First-principles data

With HSE03, we obtain for an ultrathin sheet of MnSb₂F₁₂ (uniaxial strain ε_yy = -0.75%, y in-plane and ⊥ shortest lattice vector) an electron affinity of 5.46 eV. Calculations on an ultrathin sheet of Hf₂ZrS₂Se₄ (uniaxial strain ε_yy = +0.75%, y in-plane and ⊥ shortest lattice vector) with HSE06@PBE yield an electron affinity of 4.59 eV. With DFT-PBE, we obtain for an ultrathin sheet of tin oxide (SnO) an electron affinity of 2.39 eV. With PBE+D4, we obtain for an ultrathin sheet of Bi₂Te₂S (ε_biax = +1% in plane) an electron affinity of 4.57 eV. Calculations on an ultrathin sheet of SnGeSb₄Te₈ (ε_biax = +4% in plane) with DFT-HSE06 yield an electron affinity of 4.67 eV. With DFT-r2SCAN, we obtain for an ultrathin sheet of zinc tin oxide (ZnSn₃O₄) (remark: doubtful) an electron affinity of 2.66 eV. With HSE06@PBE, we obtain for an ultrathin sheet of HfZrS₂Se₂ (ε_biax = -1% in plane) an electron affinity of 4.90 eV. Calculations on an ultrathin sheet of lead bismuth selenide (PbBi₂Se₄) with DFT-r2SCAN yield an electron affinity of 4.99 eV. With DFT-PBE, we obtain for a sheet of AlNbAs2Br2 (-0.8% biaxial strain in its plane) (remark: doubtful) an electron affinity of 4.90 eV. With DFT-PBE, we obtain for an ultrathin sheet of Hf₂Pt₂Se₃S₅ (ε_biax = +3% in plane) an electron affinity of 4.69 eV. Calculations on an ultrathin sheet of WTeS with DFT-HSE06 yield an electron affinity of 3.25 eV. With HSE06@PBE, we obtain for a sheet of Bi2Sb2Te3Se3 (+1.6% biaxial strain in its plane) an electron affinity of 4.89 eV. With DFT-PBEsol, we obtain for an ultrathin sheet of ZrSSe (remark: doubtful) an electron affinity of 5.18 eV. Calculations on a sheet of Sb2S3 (-2% biaxial strain in its plane) with PW91 yield an electron affinity of 4.72 eV. With LAK, we obtain for an ultrathin sheet of LiO₄I an electron affinity of 5.58 eV. Calculations on an ultrathin sheet of manganese iodide (MnI₂) with LDA+U yield an electron affinity of 3.60 eV.